Computed values

CaLiBi in I4/mmm, no. 139 (on the lattice of CaMgBi) was studied in HSE12+SOC, where its density of states within about 0.2 eV of the Fermi level equals 0.128 states/eV per atom.

CaLaLuZn in I4/mmm, no. 139 was studied in BEEF-vdW, where its density of states within about 0.2 eV of the Fermi level equals 1.218 states/eV per atom.

IrWO5 in I4mm, no. 107 was studied in optB88-vdW+U (remark: doubtful: a missing or small moment may come from starting with too little spin, or none), where its density of states within about 0.2 eV of the Fermi level equals 1.107 states/eV per atom and its largest spin moment on one atom equals 0.000 μB.

PtNiCu2Al4 in Pmmm, no. 47 was studied in HSE06, where its density of states within about 0.2 eV of the Fermi level equals 0.189 states/eV per atom.

Au2AgSn in P4/mmm was studied in WC, where its density of states within about 0.2 eV of the Fermi level equals 0.278 states/eV per atom and its mean Fermi velocity equals 10.03 10⁵ m/s.

CrB-type YSi was studied in WC, where its density of states within about 0.2 eV of the Fermi level equals 0.544 states/eV per atom and its mean Fermi velocity equals 4.267 10⁵ m/s.

Pd2CuSn in I4/mmm, no. 139 (-3% biaxial strain in the (010) plane) was studied in r2SCAN+SOC, where its density of states within about 0.2 eV of the Fermi level equals 0.334 states/eV per atom, its mean Fermi velocity equals 9.300 10⁵ m/s and its mean in-plane stress, positive in tension equals -3.463 GPa.

LaPtCu4 in P-6m2, no. 187 (on the lattice of SrPtCu4) was studied in r2SCAN, where its density of states within about 0.2 eV of the Fermi level equals 0.472 states/eV per atom, its Drude plasma energy (mean over directions) equals 4.344 eV, its Drude plasma energy (in the basal plane) equals 3.590 eV, its Drude plasma energy (along c) equals 5.552 eV, its resistivity times mean free path, ρλ (mean over directions) equals 14.42 10⁻¹⁶ Ω m² and its resistivity times mean free path, ρλ (in the basal plane) equals 18.72 10⁻¹⁶ Ω m².

Within HSE06, Au3In in Pm-3m, no. 221 (on the lattice of Pd3In) is found to have a density of states within about 0.2 eV of the Fermi level of 0.233 states/eV per atom and a mean Fermi velocity of 15.51 10⁵ m/s.

Within HSE06, W3Ru in Pm-3n (on the lattice of Ta3Ru) is found to have a density of states within about 0.2 eV of the Fermi level of 0.699 states/eV per atom.

ScHfTi2O4 in P2/m, no. 10 was studied in WC, where its density of states within about 0.2 eV of the Fermi level equals 0.541 states/eV per atom.

Within PBEsol, TiPt in Cmcm, no. 63 is found to have a density of states within about 0.2 eV of the Fermi level of 0.886 states/eV per atom, a mean Fermi velocity of 2.644 10⁵ m/s, a Drude plasma energy (mean over directions) of 3.673 eV and a resistivity times mean free path, ρλ (mean over directions) of 12.43 10⁻¹⁶ Ω m².

TaNb in Fd-3m was studied in LDA (VWN), where its density of states within about 0.2 eV of the Fermi level equals 1.422 states/eV per atom and its mean Fermi velocity equals 5.400 10⁵ m/s.

EuVNiAs2 in I-4m2, no. 119 was studied in r2SCAN, where its density of states within about 0.2 eV of the Fermi level equals 0.592 states/eV per atom, its spin polarisation near the Fermi level equals 60.94 %, its shear modulus (Hill average) equals 33.62 GPa, its Young's modulus (Hill average) equals 87.12 GPa, its elastic constant C11 equals 146.8 GPa and its elastic constant C12 equals 44.14 GPa.

Within LAK, B2 CoHf in Pm-3m, no. 221 (remark: not the ground state) is found to have a density of states within about 0.2 eV of the Fermi level of 0.296 states/eV per atom, a mean Fermi velocity of 6.274 10⁵ m/s, a spin polarisation near the Fermi level of 76.31 % and a largest spin moment on one atom of 1.638 μB.

Within SCAN, B8 AlAs (+1% uniaxial strain along [0001]) is found to have a density of states within about 0.2 eV of the Fermi level of 0.173 states/eV per atom, a mean Fermi velocity of 7.065 10⁵ m/s, an energy relative to the unstrained cell of 1.010 meV/atom and a uniaxial stress, positive in tension of 1.369 GPa.

Within HSE06, Ba3MgO in Pm-3m, no. 221 is found to have a density of states within about 0.2 eV of the Fermi level of 0.779 states/eV per atom.

Within r2SCAN+SOC, V2PdSi2 in Immm, no. 71 is found to have a density of states within about 0.2 eV of the Fermi level of 0.583 states/eV per atom.

IrCoGeSi in Pmn21 (on the lattice of IrPdGeSi) was studied in HSE06, where its density of states within about 0.2 eV of the Fermi level equals 0.451 states/eV per atom.

Within SCAN, Si2Te in Cmcm (at 8 GPa) is found to have a density of states within about 0.2 eV of the Fermi level of 0.208 states/eV per atom.

Zr3C in Immm, no. 71 was studied in LDA, where its density of states within about 0.2 eV of the Fermi level equals 0.876 states/eV per atom and its mean Fermi velocity equals 2.785 10⁵ m/s.

Ag2CdVTe4 in I-42m, no. 121 was studied in LDA, where its density of states within about 0.2 eV of the Fermi level equals 0.423 states/eV per atom, its spin polarisation near the Fermi level equals 96.49 % and its largest spin moment on one atom equals 1.154 μB.

Au4Cu in I4/mmm, no. 139 was studied in LDA, where its density of states within about 0.2 eV of the Fermi level equals 0.306 states/eV per atom.

MoPt2Cu in P4/mmm, no. 123 was studied in HSE06, where its density of states within about 0.2 eV of the Fermi level equals 0.403 states/eV per atom, its mean Fermi velocity equals 6.768 10⁵ m/s, its shear modulus (Hill average) equals 116.8 GPa, its Young's modulus (Hill average) equals 300.8 GPa, its elastic constant C11 equals 453.8 GPa and its elastic constant C12 equals 97.02 GPa.